r2SCAN run on Ni15GaAl4 (P4/mmm) finished: electrons per atom (filled shells, Ni 3d) = 8.8, band centre from the Fermi level (filled shells, Ni 3d) = -2.05 eV, electrons per atom (filled shells, Ga 4s) = 1.3, band centre from the Fermi level (filled shells, Ga 4s) = -7.40 eV, electrons per atom (filled shells, Ga 4p) = 2.5, band centre from the Fermi level (filled shells, Ga 4p) = -4.40 eV
r²SCAN+U run on BaNp4O12 (C2/m) finished: electrons per atom (filled shells, O 2p) = 4.5, band centre from the valence band top (filled shells, O 2p) = -2.84 eV
r2SCAN run on Mg5Pt10Si16 (F-43m) finished: electrons per atom (filled shells, Pt 5d) = 9.0, band centre from the Fermi level (filled shells, Pt 5d) = -5.13 eV, electrons per atom (filled shells, Si 3p) = 2.9, band centre from the Fermi level (filled shells, Si 3p) = -5.40 eV
r²SCAN+rVV10 run on CsRb3K4Br8 (R-3m) finished: electrons per atom (filled shells, Br 4p) = 5.8, band centre from the valence band top (filled shells, Br 4p) = -0.44 eV
r2SCAN run on Ag2MnSnS4 (I-42m) finished: electrons per atom (filled shells, Sn 5p) = 1.9, electrons per atom (filled shells, S 3p) = 4.9, band centre from the valence band top (filled shells, S 3p) = -3.16 eV
r2SCAN run on RuTeSe (P21/c) finished: electrons per atom (filled shells, Ru 4d) = 7.4, band centre from the valence band top (filled shells, Ru 4d) = -2.17 eV, electrons per atom (filled shells, Te 5s) = 1.7, band centre from the valence band top (filled shells, Te 5s) = -11.90 eV, electrons per atom (filled shells, Te 5p) = 3.9, band centre from the valence band top (filled shells, Te 5p) = -3.93 eV
r2SCAN run on Mg2Pd2In (R-3m) finished: electrons per atom (filled shells, Pd 4d) = 9.5, band centre from the Fermi level (filled shells, Pd 4d) = -3.19 eV, electrons per atom (filled shells, In 5s) = 1.4, band centre from the Fermi level (filled shells, In 5s) = -6.03 eV, electrons per atom (filled shells, In 5p) = 2.8, band centre from the Fermi level (filled shells, In 5p) = -3.16 eV
r²SCAN+rVV10 run on La2ThSe5 (Pnma) finished: electrons per atom (filled shells, Se 4p) = 4.6, band centre from the valence band top (filled shells, Se 4p) = -2.14 eV
r2SCAN run on LaPt3Ge2 (P63/mmc) finished: electrons per atom (filled shells, La 5d) = 2.1, band centre from the Fermi level (filled shells, La 5d) = -2.79 eV, electrons per atom (filled shells, La 4f) = 0.2, band centre from the Fermi level (filled shells, La 4f) = -2.08 eV, electrons per atom (filled shells, Pt 5d) = 9.0, band centre from the Fermi level (filled shells, Pt 5d) = -3.66 eV
r2SCAN run on Ta3NiB3 (Cmcm) finished: electrons per atom (filled shells, Ta 5d) = 4.0, band centre from the Fermi level (filled shells, Ta 5d) = -3.11 eV, electrons per atom (filled shells, Ni 3d) = 8.7, band centre from the Fermi level (filled shells, Ni 3d) = -2.80 eV, electrons per atom (filled shells, B 2p) = 2.6, band centre from the Fermi level (filled shells, B 2p) = -4.31 eV
r2SCAN run on Y3Au7Si4 (C2/m) finished: electrons per atom (filled shells, Y 4d) = 2.2, band centre from the Fermi level (filled shells, Y 4d) = -3.03 eV, electrons per atom (filled shells, Au 5d) = 9.6, band centre from the Fermi level (filled shells, Au 5d) = -5.40 eV, electrons per atom (filled shells, Si 3p) = 3.2, band centre from the Fermi level (filled shells, Si 3p) = -3.77 eV
r2SCAN run on GdCoGe (Pnma) finished: electrons per atom (filled shells, Gd 5d) = 2.3, band centre from the Fermi level (filled shells, Gd 5d) = -2.47 eV, electrons per atom (filled shells, Gd 4f) = 7.0, band centre from the Fermi level (filled shells, Gd 4f) = -4.94 eV, electrons per atom (filled shells, Co 3d) = 7.8, band centre from the Fermi level (filled shells, Co 3d) = -2.07 eV
r2SCAN run on Ba2Mg4Sn3Bi (P-4m2) finished: electrons per atom (filled shells, Bi 6s) = 1.9, band centre from the Fermi level (filled shells, Bi 6s) = -11.24 eV, electrons per atom (filled shells, Bi 6p) = 4.2, band centre from the Fermi level (filled shells, Bi 6p) = -2.81 eV
r2SCAN run on La2PdPt2 (Immm) finished: electrons per atom (filled shells, La 5d) = 2.1, band centre from the Fermi level (filled shells, La 5d) = -2.83 eV, electrons per atom (filled shells, La 4f) = 0.2, band centre from the Fermi level (filled shells, La 4f) = -2.56 eV, electrons per atom (filled shells, Pd 4d) = 9.3, band centre from the Fermi level (filled shells, Pd 4d) = -2.86 eV
r2SCAN run on Sc3ZrP3 (P213) finished: electrons per atom (filled shells, Sc 3d) = 2.0, band centre from the Fermi level (filled shells, Sc 3d) = -2.38 eV, electrons per atom (filled shells, Zr 4d) = 3.2, band centre from the Fermi level (filled shells, Zr 4d) = -2.48 eV, electrons per atom (filled shells, P 3p) = 3.9, band centre from the Fermi level (filled shells, P 3p) = -3.65 eV
r²SCAN+U run on Ba2NpNbO6 (C2/m) finished: electrons per atom (filled shells, Ba 5p) = 5.9, band centre from the valence band top (filled shells, Ba 5p) = -13.68 eV, electrons per atom (filled shells, Np 6d) = 1.3, band centre from the valence band top (filled shells, Np 6d) = -5.14 eV, electrons per atom (filled shells, Np 5f) = 4.2, band centre from the valence band top (filled shells, Np 5f) = -0.52 eV
r²SCAN+rVV10 run on Cs8Bi2Te (Immm) finished: electrons per atom (filled shells, Te 5s) = 1.9, band centre from the valence band top (filled shells, Te 5s) = -10.45 eV, electrons per atom (filled shells, Te 5p) = 5.3, band centre from the valence band top (filled shells, Te 5p) = -1.97 eV
r2SCAN run on Zr3C2Sb (P63/mmc) finished: electrons per atom (filled shells, Zr 4d) = 2.9, electrons per atom (filled shells, C 2p) = 3.3, band centre from the Fermi level (filled shells, C 2p) = -3.25 eV, electrons per atom (filled shells, Sb 5s) = 1.6, band centre from the Fermi level (filled shells, Sb 5s) = -10.03 eV, electrons per atom (filled shells, Sb 5p) = 3.5
r2SCAN run on LuCr4Al8 (I4/mmm) finished: electrons per atom (filled shells, Lu 5d) = 2.3, band centre from the Fermi level (filled shells, Lu 5d) = -2.56 eV, electrons per atom (filled shells, Lu 4f) = 14, band centre from the Fermi level (filled shells, Lu 4f) = -5.20 eV, electrons per atom (filled shells, Cr 3d) = 5.1, band centre from the Fermi level (filled shells, Cr 3d) = -2.47 eV
r2SCAN run on LaPdPt (Cmcm) finished: electrons per atom (filled shells, Pt 5d) = 9.0, band centre from the Fermi level (filled shells, Pt 5d) = -3.02 eV
r2SCAN run on IrZn2 (Pnma) finished: electrons per atom (filled shells, Ir 5d) = 8.6, band centre from the Fermi level (filled shells, Ir 5d) = -2.31 eV, electrons per atom (filled shells, Zn 3d) = 10, band centre from the Fermi level (filled shells, Zn 3d) = -7.16 eV
r²SCAN+rVV10 run on C8H5NO4 (Pna21) finished: electrons per atom (filled shells, C 2p) = 2.7, band centre from the valence band top (filled shells, C 2p) = -4.36 eV, electrons per atom (filled shells, H 1s) = 0.7, band centre from the valence band top (filled shells, H 1s) = -5.04 eV, electrons per atom (filled shells, O 2p) = 4.4, band centre from the valence band top (filled shells, O 2p) = -2.96 eV
r2SCAN run on Cu3PSe3S (Cm) finished: electrons per atom (filled shells, Cu 3d) = 9.8, band centre from the valence band top (filled shells, Cu 3d) = -2.29 eV, electrons per atom (filled shells, P 3p) = 2.9, electrons per atom (filled shells, Se 4p) = 4.6, band centre from the valence band top (filled shells, Se 4p) = -4.06 eV, electrons per atom (filled shells, S 3p) = 4.7
r2SCAN run on SrFeZnGa2 (P4/mmm) finished: electrons per atom (filled shells, Fe 3d) = 7.0, band centre from the Fermi level (filled shells, Fe 3d) = -2.60 eV, electrons per atom (filled shells, Zn 3d) = 10, band centre from the Fermi level (filled shells, Zn 3d) = -7.37 eV, electrons per atom (filled shells, Ga 4s) = 1.4, band centre from the Fermi level (filled shells, Ga 4s) = -6.40 eV